Computed values

According to rev-vdW-DF2, the sublimation 1/2 Al2(hmds)2(Me)2(NH2)2(s) → AlC7H23N2Si2(g) (molecular crystal, space group P21/c, 2 formula units per primitive cell, hypothetical packing copied from the Ga analogue) (remark: this method missed its lab check on differences between like compounds; probably too high, as the crystal has no thermal expansion or disorder; a very soft mode may overstate the entropy and pressure) has a ΔS$_{sub}$(298 K, 1 bar) of 265 J/(mol K). At the PBE0-D3(BJ)//ωB97X-D3(BJ) level, gas-phase electron-impact dissociative ionization of SiF$_{3}$(hmds) to SiF$_{3}$⁺ + hmds, with 2 electrons outgoing (hmds: bis(trimethylsilyl)amido) (remark: not checked against measurements) shows a 0 K thermochemical threshold energy of 14.41 eV. At the ωB97X-D3(BJ) level, the reactant-complex minimum on the gas-phase potential energy surface for the oxidative addition RhH(CO)$_{3}$ + N$_{2}$H$_{4}$ → RhH(NH$_{2}$)$_{2}$(CO)$_{3}$ (2S+1 = 1) shows a molar entropy at 298 K and 1 bar referenced to the isolated reactants of -155.3 J/(mol K) and a Σq_Hirshfeld (atoms of reactant 1) of -0.19 e. At the r2SCAN meta-GGA level, a substitutional Rh impurity at the Al site in Al$_{2}$Au in Fm$\bar{3}$m, no. 225 shows a Rh Bader charge of -0.42 e, a μ(Rh) of 0 μ_B, a V$_{rel}$ of -0.5 Å3, a closest Rh-Au contact of 2.69 Å and a closest Rh-Al contact of 2.93 Å. According to HSE06-D3(BJ)//r2SCAN+rVV10 with a ωB97M-V cluster correction, the reaction Si-H* + VO(OiPr)3 → Si-VO(OiPr)2* + iPrOH (ligand exchange on a hydrogen-ended surface) on Si(100)-(2×1) with H-Si-Si-H surface dimers (periodic surface cell, 1.18 nm²) (remark: not checked against measurements; crowded by its periodic images) has a ΔE‡ (from the adsorbed state) of 1.70 eV, an apparent activation energy (TS relative to the separated reactants) of 0.87 eV, an energy barrier of the reverse surface reaction, from adsorbed products of 0.77 eV and an energetic span of the reaction path, desorption included (largest rise from any state to a later one) of 1.70 eV. At the ωB97M(2) with measured sublimation enthalpies and rev-vdW-DF2's formation energy of the solid level, the reaction Sc(MeCp)3(g) + 1/2 Si2H6(g) → ScSi(s) + 3 cyclo[C(CH2)CHCHCHCH](g) + 3 H2(g) (remark: the same calculation in ωB97M-V missed its lab check) shows a ΔH(298 K) of reaction of 5.34 eV. According to HSE06 on r2SCAN geometries, a Zn atom (bonded to 4 O; 2.68 Å from the defect) at interstitial H (charge -1; as a hydroxyl; nearest metals Zn at 2.4 Å, Ga at 2.4 Å, Zn at 2.5 Å, Zn at 2.7 Å and Zn at 2.7 Å) in amorphous gallium-zinc oxide (1:5 Ga:Zn) (remark: such values missed their lab check; a learned potential made the glass; metals trap two of the electrons, and in HSE06 such forms are almost never as stable as charge +1; includes a lasting rearrangement of the glass) has a ⁶⁷Zn quadrupole coupling constant (C_Q) of 43.6 MHz. At the ωB97M-V/SMD//B3LYP-D4 with 12 explicit outer waters level, the aqueous equilibrium [Cr(C2H3O2)(H2O)5]²⁺ + C2H3O2⁻ ⇌ [Cr(C2H3O2)2(H2O)4]⁺ + H2O (ligand, in any protonation state: acetate) (remark: this method missed its lab check; the method's mean absolute error on like measurements is 2.5 log units) shows a log10 of the stability constant at 25 °C of 3.5 and a Δ$_{r}$G⦵(25 °C) of -19.8 kJ/mol. According to rev-vdW-DF2//r2SCAN+rVV10, octafluorocyclobutane adsorbed on bare hexagonal La2O3(0001) (coverage 0.83 per nm², intact) (remark: not checked against measurements) has an energy of adsorption, negative when adsorption is favorable of -0.39 eV. At the optB88-vdW//rev-vdW-DF2 level, BH-covered Rh(100) (cell cross-section 1.16 nm^2) shows a mean formation energy per adsorbate at 16.3 per nm², against BH$_{3}$(g) and H$_{2}$(g) of -1.82 eV, a mean formation energy per adsorbate at 21.5 per nm², against BH$_{3}$(g) and H$_{2}$(g) of -1.52 eV and a mean formation energy per adsorbate at 23.2 per nm², against BH$_{3}$(g) and H$_{2}$(g) of -1.41 eV. According to CCSD(T)//ωB97X-D3(BJ), the gas-phase dissociative electron attachment e⁻ + Ni(NMe2)2 → Ni(NMe2) + NMe2⁻ (remark: not checked against measurements; a ground state's spin is unsure; spin-contaminated) has a 0 K thermochemical threshold energy of 2.54 eV. At the r2SCAN+rVV10 level, the reaction O-H* + O-Sn(OMe)3* → (O)2Sn(OMe)2* + MeOH (later ligand exchange; following O-H* + Sn(OMe)4 → O-Sn(OMe)3* + MeOH; the grafted Sn is bonded to one O and one OH of the surface) on a-SiO$_{2}$ (4.1 OH/nm²) (slab area 1.45 nm² per cell) (remark: one patch of a glass that a learned potential made) shows a top of the slab's occupied states referenced to vacuum before the step of -6.83 eV, a lowest unoccupied eigenvalue of the slab prior to the step (E$_{vac}$ = 0) of -2.39 eV and a change in the slab's outward dipole per supercell on going from the initial surface to the saddle point of 0.14 e Å. According to ωB97X-D3(BJ), the gas-phase protolysis Ti(NH2)Cl3 + NH3 → Ti(NH2)2Cl2 + HCl has a Δ$_{r}$S(298 K, 1 bar) of -14.4 J/(mol K) and a ZPE correction to ΔH$_{rxn}$ of -9.5 kJ/mol. At the r2SCAN meta-GGA level, a defect pair of a substitutional Si impurity at the Ga site and a substitutional Cd impurity at the Ga site in GaP (charge 0, Cs symmetry, local vibrational mode: the highest of 3, mainly a stretch of P-Si) shows a ²⁸Si→³⁰Si isotope shift of the harmonic frequency for the defect's Si atom of -9.0 cm^-1. According to ωB97X-D3(BJ), the reactant complex of the gas-phase ligand exchange TiH(N(CH3)2)2Cl + SiH4 → TiH2(N(CH3)2)2 + SiH3Cl (2S+1 = 1) has a Si-Cl bond distance (bond that forms during the reaction) of 3.51 Å and a MBO of the Si–Cl bond that forms in the reaction of 0.03. At the HSE06 hybrid DFT level, interstitial Cl in BiSbTe3 in P2/m (an ordered alloy) (remark: an unsure finite-size correction; a lower state may be missing; spin-orbit coupling matters here, and is left out; this method missed its lab check) shows a (+/−) thermodynamic transition level above the valence band edge of 0.27 eV and a (+/−) thermodynamic transition level below the conduction band edge of 0.36 eV.